Simulation summary

When $\mathrm{Cr_{Zn}}$ in sphalerite ZnSe (with the pure elements as reservoirs) is calculated with rev-vdW-DF2 with HSE06 band edges (remark: not checked against measurements), the formation energy with Fermi level in mid gap is 1.67 eV and the most stable charge with Fermi level in mid gap is 0.00 e.